First-principles data

Compound; Space group; Case; Method; Conduction band minimum below the vacuum level [eV]
PbSnSSe; R3m; (11-20) surface, 4.3 Å film; DFT (PBE); 3.32